Li2MnIrO6 (C2, #5); hybrid DFT (HSE06); sizes of the largest moments within atomic spheres (Mn): 2.63 μB; sizes of the largest moments within atomic spheres (Ir): 1.16 μB; sizes of the largest moments within atomic spheres (O): 0.23 μB
KCo2F6 (C2/m, #12); hybrid DFT (HSE06); sizes of the largest moments within atomic spheres (Co): 2.96 μB; sizes of the largest moments within atomic spheres (F): 0.14 μB
AgVCl5 (C2/c); hybrid DFT (HSE06); sizes of the largest moments within atomic spheres (V): 0.88 μB
MgFeCr4O8 (Cm, #8); hybrid DFT (HSE06); sizes of the largest moments within atomic spheres (Fe): 3.32 μB; sizes of the largest moments within atomic spheres (Cr): 2.47 μB
GaWMoO6 (Pc, #7); hybrid DFT (HSE06); sizes of the largest moments within atomic spheres (Mo): 1.07 μB; sizes of the largest moments within atomic spheres (W): 0.43 μB
Sr3Al2HfO9 (P-3m1, #164); hybrid DFT (HSE06); sizes of the largest moments within atomic spheres (O): 0.38 μB
Na3TiF8 (Cmcm, #63); hybrid DFT (HSE06); sizes of the largest moments within atomic spheres (F): 0.48 μB
FeZr2F11 (Ibam, #72); hybrid DFT (HSE06); sizes of the largest moments within atomic spheres (Fe): 4.10 μB; sizes of the largest moments within atomic spheres (F): 0.10 μB
orthorhombic LiVO(PO4); hybrid DFT (HSE06); sizes of the largest moments within atomic spheres (V): 0.72 μB
Zn2NiMn3O8 (C2/m, #12); hybrid DFT (HSE06); sizes of the largest moments within atomic spheres (Mn): 3.34 μB; sizes of the largest moments within atomic spheres (Ni): 1.68 μB; sizes of the largest moments within atomic spheres (O): 0.12 μB
MgMnVO4 (C222_1, #20); hybrid DFT (HSE06); sizes of the largest moments within atomic spheres (Mn): 4.03 μB; sizes of the largest moments within atomic spheres (V): 0.83 μB
MnCr(PO4)2 (P2_1/m, #11); hybrid DFT (HSE06); sizes of the largest moments within atomic spheres (Mn): 3.26 μB; sizes of the largest moments within atomic spheres (Cr): 2.43 μB